According to MN15-L, GaBP2 (P3m1) has a hole effective mass (harmonic mean over directions) of 0.348 m_0.
According to optB88-vdW, Ag2SrS2 (P-3m1) has a hole effective mass (harmonic mean over directions) of 0.354 m_0.